We ran r²SCAN on LuHS [P-6m2] and found that its enthalpy of formation is -1.7 eV/atom.